Computed values

Compound	Space group	System	Functional	Result
Zr4Si2CN	P-3m1	on the lattice of Ti4Si2CN	r²SCAN	density of states within about 0.2 eV of the Fermi level 0.296 states/eV per atom
LiInCu4	F-43m	-	HSE	density of states within about 0.2 eV of the Fermi level 0.349 states/eV per atom
MnCo3Ga4	P4/mmm	+2% uniaxial strain along [001]	HSE	density of states within about 0.2 eV of the Fermi level 0.295 states/eV per atom; spin polarisation near the Fermi level -27.46 %; largest spin moment on one atom 4.253 μB; energy relative to the unstrained cell 0.147 meV/atom; uniaxial stress, positive in tension -0.587 GPa
CdZnGe2Bi4	I-4	-	PBEsol+D3(BJ)	density of states within about 0.2 eV of the Fermi level 0.132 states/eV per atom
Ta3CN2	P-62m	-	TM	density of states within about 0.2 eV of the Fermi level 0.472 states/eV per atom
Bi3InO	Pm-3m	-	GGA-PBEsol	density of states within about 0.2 eV of the Fermi level 0.699 states/eV per atom
NaAlSi	P-6m2	-	AM05	density of states within about 0.2 eV of the Fermi level 0.247 states/eV per atom; mean Fermi velocity 5.333 10⁵ m/s
W2Ru5Cu	Amm2	-	SOGGA	density of states within about 0.2 eV of the Fermi level 0.809 states/eV per atom